{"compound": "the aqueous cleavage of the Si-O bond of Si(OH)3-OSiH3 (a cluster model of SiO2) by OH⁻", "system": "2 further explicit waters, etchant at 1 mol/L, associative path", "method": "B3LYP-D4/C-PCM", "remark": "this method missed its lab check", "G(top) − G(bottom) at 25 °C for the two points that set the ωB97M-V barrier [kJ/mol]": 63.8}